Calculated properties

Crystal, Symmetry, System, experiment, Theory, Remark, Calculated band gap [eV]
RuCo2Cu, No. 119, -, -, GGA-PBEsol, doubtful, 0.0
K2AuCoO4, Amm2, "(010) surface, 8.8 Å film", -, HISS, -, 3.9
Ca4Zn3Cu3Al2, No. 6, -, -, LDA, -, 0.0
BaGaTaO5, No. 15, -, -, HSE06, -, 5.1
MgLa2Pt2Al3, Cm, "(010) surface, 4.3 Å film", -, HSE06, -, 0.0
(001) HfMoGe surface, No. 62, 4.1 Å film, -, HSE06, -, 0.0
Hf2TaAu, P4/mmm, -, -, HSE06, -, 0.0
(110) Ti2MoAl surface, No. 123, 9.1 Å film, -, HSE06, -, 0.0
LaIrGe, P63/mmc, -, "LaIrGe (tI12 (LaPtSi), I41md): band gap = 0 eV (a metal, no gap)", r2SCAN+SOC, -, 0.0
(100) HgZnTe2 surface, No. 33, 3.8 Å film, -, HSE06, -, 2.2
(010) Cs2PdS2 surface, No. 71, 14.7 Å film, -, HSE12s, -, 1.9
WMo2Se4Te2, Cm, -, -, r2SCAN+D3(BJ), -, 0.9
Sr2PtSn6, No. 164, -, -, BEEF-vdW, -, 0.0
(110) TiTa2Ru4Al surface, No. 123, 6.6 Å film, -, HSE06, -, 0.0
TiRh3, No. 221, -, "band gap = 0 eV (a metal, no gap)", MS2, -, 0.0
(101) TaMoN surface, No. 129, 11.4 Å film, -, HSE06, -, 0.0
(010) Pb5SSe3Te surface, No. 8, 8.7 Å film, -, HISS, -, 1.9
V4Fe5Ga, P4/mmm, -, -, MS-PBEl, -, 0.0
(110) CaAg2In surface, No. 225, 4.9 Å film, -, HSEsol, -, 0.0
RhNi3Se8, No. 164, -, -, LDA, -, 0.0
BeZnSe2, Pmn21, -, -, HSE06, -, 3.3
(010) TiBi2 surface, No. 70, 5.1 Å film, -, HISS, -, 0.0
Ba2Sr6Ca, C2/m, -, -, HSE06, -, 0.0
(11-20) MnFe2Co surface, No. 187, 7.3 Å film, -, vdW-DF-C09, doubtful, 0.0
In2S2Se, No. 166, "sheet, 1 layer", -, rMGGAC, "doubtful: the run may have ended in a false, metastable or unconverged electronic or spin state", 1.3
Ru3Ir8, No. 12, -, -, HSE06, -, 0.0
InGa3AsSb3, R3m, "(11-20) surface, 10.8 Å film", -, HSE06, -, 1.1
(010) Na2TlAs surface, No. 11, 11.3 Å film, -, GGA-PBEsol, -, 0.5
TaSi2C3, I-4m2, "(100) surface, 4.8 Å film", -, GGA-PBEsol, -, 0.0
FeCoSb4, P2/m, -, -, HSEsol, -, 0.0
(100) HfRuPtSi2 surface, No. 119, 3.9 Å film, -, HISS+SOC, -, 0.0
PdAu8, -, "(110) film, about 12 Å thick ({100} on the underlying cubic axes), with Cu for the outermost Au", -, HSE06, -, 0.0